Computed values

We ran rev-vdW-DF2 on the reaction ZrCpCl3(g) + 2 SiH3N(CH3)2(g) → ZrSi2(s) + CpH(g) + 2 CH3NCH2(g) + 2 H2(g) + 3 HCl(g) (remark: this method missed its lab check, putting depositions too far uphill) and found that its ZPE-uncorrected reaction energy (electronic energies only) is 6.13 eV, its Gibbs reaction energy at 200 °C, all gases at 1 bar each is 2.72 eV, its Gibbs reaction energy at 300 °C, all gases at 1 bar each is 2.10 eV and its Gibbs reaction energy at 400 °C, all gases at 1 bar each is 1.48 eV.
When an O vacancy near the interface of monoclinic-phase HfO2(001) on an amorphous SiO2 layer (6.0 Å into the amorphous SiO2 from interface 1, total charge 0, reaction: Si-Si + NH3 → Si-NH2 + H-Si) is calculated with r²SCAN+rVV10 (remark: one path at one site in one model; not checked against measurements), the ETS − EIS is 1.84 eV, the reverse reaction barrier is 2.22 eV and the energy difference between final and initial states, E_f − Ei is -0.38 eV.
We ran rev-vdW-DF2 on an ordered monolayer of the silanetriol C10H7F17O3Si (O-H* + R-Si(OH)3 → O-Si(OH)2R* + H2O, R = 1H,1H,2H,2H-perfluorodecyl) on monoclinic ZrO2(-111) hydroxylated to 4.5 bridging OH nm⁻² (areal density 2.25 nm⁻², 1-molecule supercell) (remark: this kind of calculation missed its lab check; the silanes aren't cross-linked; protons moved, so the layer isn't quite the equation's product; includes a rearrangement of the surface) and found that its film thickness from the topmost atom of the uncoated substrate to the topmost atom of the monolayer, ignoring hydrogen is 10.1 angstrom.
We ran r²SCAN+rVV10 on the etch step *Ru + *I → RuI(g) (the Ru is an adatom, and takes I from the terrace) on Ru(0001) with 1.0×10¹⁴ I/cm² on its terrace (surface area of 1.01 nm² per cell) (remark: the open-shell product is less sure) and found that its zero-point vibrational energy correction to the reaction energy, final state the separated products is -0.04 eV.